Computed values

compound, symmetry, experiment, method, calculated E_g [eV]
Al2MgO4, P3m1, -, HSE, 6.01
Sn2ZnBeAs4, I-4, -, HSE, 1.15
TiHfLi4O6, C2/c, -, HSE, 5.08
Na2GeO3, C2/m, -, r²SCAN, 4.01
Hf3Lu4S12, P-3, -, r2SCAN+D4, 2.00
Ba2CaSnTe4, P2/m, -, HSE, 2.10
ZrTe2O6, P21/c, -, HSE, 4.99
Ti11Zr2Hf2Cs8GeO35Te, P1, -, r2SCANh, 3.28
K2Ba3Hf2O5ClF5, P4/nmm, -, r2SCAN+rVV10, 3.61
BiLa2O2, P21/c, -, r²SCAN, 0.30
FeMoSi, Pnma, -, r2SCAN+rVV10, 0.00
Cs5Rb10Cu15SbO4(AsO4)9, Cm, -, HSE, 3.25
SnIn2ZnN4, I-4, -, HSE, 0.83
Na4Ga3Ge3O12BH4, P-43n, -, HSE, 5.57
PbO, Pmc21, PbO (phase not stated): band gap 2.0 eV (indirect), r2SCAN+rVV10, 2.21
Ta4CdCa3O14, R-3m, -, r²SCAN, 3.22
ordered Hg0.25Zn0.75O, I-4m2, -, DD-r2SCANH with spin-orbit coupling, 2.93
MoNb2TiC4, P21/m, -, r²SCAN, 0.00
CoMn2Ti3P6O24, R3, -, r2SCAN+U, 1.76
PtYAsO6, P-31c, -, HSE, 4.31
MgSi2O5, Pbam, -, HSE, 6.79
Ag31CuS8O32Te8, P1, -, r2SCANh, 1.66
Ni6IrIn, Fm-3m, -, r²SCAN, 0.00
ZnSeO4, I-4, -, HSE, 5.40